With r²SCAN with semicore states, we obtain for an In atom (bonded to 5 O at 2.02 to 2.64 Å) in a-InZnO (In:Zn = 2:1) (no defects, quench #3) (remark: such values missed their lab check, which had only other elements; a learned potential made the glass) a ¹¹⁵In nuclear quadrupole coupling constant (C_Q) of 435 MHz.
Calculations on rock salt-type AlN:B,Y (4.17% B, 4.17% Y, relative to all cations) (cell and ions relaxed to zero stress, single Al44B2Y2N48 SQS cell) with PBEsol (remark: the same calculation in r2SCAN+rVV10 missed its lab check) yield an energy relative to the wurtzite-type (B4) structure of 263.9 meV per formula unit.
With r2SCAN, we obtain for Si on C's site in NbC [Fm-3m] a q_Bader(Si) of -0.91 e, a local magnetic moment on Si of 0 μB, a relaxation volume ΔV_rel of 10.9 Å³ and a shortest silicon-niobium distance of 2.42 angstrom.
With rev-vdW-DF2//r²SCAN+rVV10, we obtain for the reaction Si-H* + Sn(NMe2)4 → Si-Sn(NMe2)3* + HNMe2 (ligand exchange on a hydrogen-ended surface) on Si0.5Ge0.5(100)-(2×1), with one H on each dimer atom (1.22 nm² cell) (remark: not checked against measurements; includes a rearrangement after desorption; one random arrangement of the alloy; the saddle may be that of another motion) an energetic span δE, max(E_j − E_i) with state j after state i, desorption included of 0.38 eV.
With transition-state theory on r²SCAN+rVV10, we obtain for one Nb adatom at the A step of Re(0001), the step with a square microfacet (remark: this method missed its lab check on barriers; the prefactor is assumed, and may be tenfold off) a step-down rate per path via exchange with a step-edge atom at 25 °C of 150 s⁻¹, a step-down rate per path via exchange with a step-edge atom at 100 °C of 17000 s⁻¹, a step-down rate per path via exchange with a step-edge atom at 250 °C of 3.8e+06 s⁻¹ and a step-down rate per path via exchange with a step-edge atom at 400 °C of 7.5e+07 s⁻¹.
With optB88-vdW//rev-vdW-DF2, we obtain for the reaction Al(CH3)2F* → Al(CH3)2* + F* on Al-terminated D023-ZrAl3(110) (remark: the same calculation in rev-vdW-DF2 missed its lab check) an energy barrier for the surface reaction from the adsorbed initial state of 0.50 eV and a transition-state energy relative to the gas-phase reactant of -1.02 eV.
Calculations on Sc on In's site in In3AlAs4 [P-43m] (an ordered alloy) with r²SCAN+rVV10 yield a scandium Bader net charge at a total defect charge of 0 of 1.69 e.
Calculations on the reaction Ru(dmbd)(CO)3* → Ru(dmbd)(CO)2* + CO* on Ru(10-15) precovered with 11.8 H per nm² (1.69 nm² cell, dmbd: 2,3-dimethylbutadiene) with rev-vdW-DF2 (remark: this method missed its lab check on clean surfaces' barriers) yield a transition-state energy relative to the gas-phase reactant of -2.63 eV.
With TASK, we obtain for nitrogen vacancy near the SiO2/GaN(1-100) interface (distance from interface 1 into GaN = 6.2 Å, 4 bonds to Ga) (remark: one site in one model; the same calculation in HSE06 missed its lab check) a trap energy E_T − E_V for the +1/0 transition, with respect to the GaN valence band of 2.52 eV and a trap energy E_T − E_V for the 0/-1 transition, with respect to the GaN valence band of 2.64 eV.
With r2SCAN, we obtain for O substituting for C (O(C)) in zinc-blende SiC (N↑ − N↓ equivalent to 0 μB at q = +2 and 1 μB at q = +1) a ΔQ (+2/+1) of 0.20 amu^½ Å and a maximum displacement of any atom between the q = +2 and q = +1 geometries of 0.01 angstrom.
Calculations on a complex of Nb substituting for Hf and S substituting for O (Nb(Hf)–S(O)) in monoclinic HfO2 [P2_1/c] (charge -1, spin 1, on the O site with 3 Hf at a mean 2.08 Å, about C1 symmetry, nucleus: Nb with 6 O at 2.16 to 2.25 Å and 1 S at 2.34 Å, part of the defect and with the most spin) with PBEsol on HSE06 geometries (remark: transition-metal guests' couplings missed their lab check; much of the isotropic part may be the PAW potential's error; the PAW potential put a test molecule's isotropic part far off; the orbital term is left out, and may be large) yield an isotropic part of the ⁹³Nb hyperfine tensor of -122 MHz.
Calculations on the band of the O-H stretch of hydrogen-bonded OH bonded to two Zn (one mode per cell) at the reacting site after the step O-H* + Si(OEt)4 → O-Si(OEt)3* + EtOH on a-InGaZnO4 terminated by OH at an areal density of 6.9 nm⁻² (in-plane cell area of 1.2 nm²) with rev-vdW-DF2 (remark: not checked against measurements; one small patch, and a learned potential made the glass; the product may have lower forms) yield a surface-normal component of the infrared intensity per cell of 110 km/mol.
With BEEF-vdW on rev-vdW-DF2 geometries, we obtain for an ordered monolayer of the thiol C6HF5S (R-SH → RS* + H*, R = pentafluorophenyl, H* on a surface anion) on bare (10-10)-oriented GaN surface (4.06 molecules/nm², 2 per cell) (remark: this kind of calculation missed its lab check; such changes were mostly too negative) a work function change upon coating (vacuum level shift, no band bending) of 1.05 eV.
Calculations on cleavage of B-O in B(OH)F-OSi(OH)3 (cluster model for borosilicate glass) by HF alongside H3PO4, in water (associative reaction path, 1 M etchant as a preformed complex, 3 added explicit waters) with ωB97M-V/C-PCM//B3LYP-D4 (remark: this method missed its lab check; rough, as its top isn't a saddle) yield a largest free energy barrier at 25 °C measured from the reactants or any preceding minimum of 43.8 kJ/mol and a common logarithm of the transition-state theory (TST) rate per bond per second with 1 molar pre-associated etchant at 25 °C of 5.1.
With r²SCAN+rVV10, we obtain for a free-standing (0001) film of 6 cation layers cut from wurtzite (P63mc) AlN (2×2 cell, with 1 × (Cl⁻ added on the positive face and H⁺ added on the negative face) per 33 Å² cell, faces named by its polarization as cut) (remark: not checked against measurements; the film left that phase as it relaxed, and what it became depends on the search) a mean cation q_Bader (cation layer 1 from the +P face) of 2.40 e, a mean cation q_Bader (cation layer 2 from the +P face) of 2.42 e, a mean cation q_Bader (cation layer 3 from the +P face) of 2.42 e, a mean cation q_Bader (cation layer 4 from the +P face) of 2.42 e, a mean cation q_Bader (cation layer 5 from the +P face) of 2.42 e and a mean cation q_Bader (cation layer 6 from the +P face) of 2.40 e.
Calculations on the intermediate in the aqueous cleavage of the Si-C bond of Si(OH)3-CH2SiH3 (a cluster model of SiC or SiCO) by water (6 further explicit waters, in pure water, associative path; at this point: adduct) with ωB97M-V/SMD//B3LYP-D4 yield a Wiberg index of the scissile Si–C bond to the leaving group of 0.76, a net atomic charge of the silicon centre from intrinsic atomic orbitals of 1.78 e and an IAO charge on the leaving C of -1.11 e.